DFT results

LDA on r2SCAN geometries gives glide on (111) with slip vector 1/2[1-10] in zinc sulfide (ZnS) in F-43m (shuffle-set slip, εzz = −3% (z along the slip-plane normal), with the work term for the corresponding constant stress) (remark: not checked against measurements) an unstable stacking fault energy γ_usf with in-plane relaxation also allowed of 800 mJ/m². HSE06 on r2SCAN geometries predicts that glide on (111) with slip vector 1/2[1-10] in gallium arsenide (GaAs) in F-43m (shuffle plane, p-type with a carrier density of 2×10²⁰ cm⁻³) (remark: not checked against measurements; the cell has little or no gap) has an unstable stacking fault energy γ_usf with in-plane relaxation also allowed of 1247 mJ/m². DFT (r2SCAN) predicts that glide on (111) with slip vector 1/6[11-2] in boron arsenide (BAs) in F-43m (glide set, hole-doped to 10×10²⁰ h⁺/cm³) (remark: not checked against measurements) has an unstable stacking fault energy γ_usf with relaxation only normal to the slip plane of 2142 mJ/m², a normalised shear displacement at the peak of the γ-line, out-of-plane relaxation only of 0.5, a theoretical shear strength from the maximum slope of the γ-surface slip path, with relaxation only perpendicular to the slip plane of 33.47 GPa and a generalised stacking fault energy at complete slip, with relaxation restricted to the normal direction of 55.9 mJ/m². LDA on r2SCAN geometries predicts that slip by 1/2[1-10] on (110) in PbTe in Fm-3m (remark: not checked against measurements; the crystal is soft or unstable, so it depends on the cell's height) has an unstable stacking fault energy γ_usf with relaxation only normal to the slip plane of 440 mJ/m². DFT (r2SCAN) gives slip by 1/2[1-10] on (110) in TiN in Fm-3m (remark: not checked against measurements) an unstable stacking fault energy γ_usf with relaxation only normal to the slip plane of 1446 mJ/m², a normalised shear displacement at the peak of the γ-line, out-of-plane relaxation only of 0.5 and a theoretical shear strength from the maximum slope of the γ-surface slip path, with relaxation only perpendicular to the slip plane of 24.12 GPa. DFT (r2SCAN) gives glide on (10-10) with slip vector 1/3[-12-10] in ruthenium (Ru) in P63/mmc (2% in-plane biaxial tension (strain)) (remark: not checked against measurements) an unstable stacking fault energy γ_usf with relaxation only normal to the slip plane of 1305 mJ/m², a normalised shear displacement at the peak of the γ-line, out-of-plane relaxation only of 0.45 and a theoretical shear strength from the maximum slope of the γ-surface slip path, with relaxation only perpendicular to the slip plane of 18.33 GPa. HSE06 on r2SCAN geometries gives glide on (111) with slip vector 1/2[1-10] in indium arsenide (InAs) in F-43m (glide-set slip) (remark: not checked against measurements; the cell has little or no gap) an unstable stacking fault energy γ_usf with relaxation only normal to the slip plane of 2923 mJ/m². PBEsol on r2SCAN geometries predicts that glide on (111) with slip vector 1/2[1-10] in boron nitride (BN) in F-43m (shuffle-set slip, εzz = −3% (z along the slip-plane normal), with the work term for the corresponding constant stress) (remark: not checked against measurements) has an unstable stacking fault energy γ_usf with relaxation only normal to the slip plane of 7843 mJ/m². PBEsol on r2SCAN geometries predicts that slip by 1/3[2-1-10] on (0001) in Ti in P63/mmc (remark: not checked against measurements) has an unstable stacking fault energy γ_usf with relaxation only normal to the slip plane of 480 mJ/m². RPBE on r2SCAN geometries gives glide on (10-11) with slip vector 1/3[-12-10] in osmium (Os) in P63/mmc (remark: not checked against measurements) an unstable stacking fault energy γ_usf with in-plane relaxation also allowed of 1790 mJ/m². HSE06 on r2SCAN geometries gives glide on (0001) with slip vector 1/3[1-100] in aluminum nitride (AlN) in P63mc (glide set, hole-doped to 2×10²⁰ h⁺/cm³) (remark: not checked against measurements) an unstable stacking fault energy γ_usf with relaxation only normal to the slip plane of 2394 mJ/m² and a generalised stacking fault energy at complete slip, with relaxation restricted to the normal direction of 229 mJ/m². LDA on r2SCAN geometries gives glide on (111) with slip vector 1/2[1-10] in cobalt disilicide (CoSi2) in Fm-3m (slip between atomic layers separated by 1.53 Å) (remark: not checked against measurements) an unstable stacking fault energy γ_usf with in-plane relaxation also allowed of 1539 mJ/m².